| Compound | Symmetry | Case | Functional | Result |
|---|---|---|---|---|
| LiIrGa2 intermetallic | #225 | (001) in-plane biaxial strain of +3%, no out-of-plane cell relaxation | r²SCAN | density of states within about 0.2 eV of the Fermi level 0.393 states/eV per atom; mean Fermi velocity 8.172 10⁵ m/s; energy relative to the unstrained cell 20.02 meV/atom; mean in-plane stress, positive in tension 7.466 GPa |
| zirconium molybdenum nitride ZrMoN2 | #166 | at the lattice parameters of ZrTiN2 | GGA-PBEsol | density of states within about 0.2 eV of the Fermi level 0.497 states/eV per atom; mean Fermi velocity 5.333 10⁵ m/s |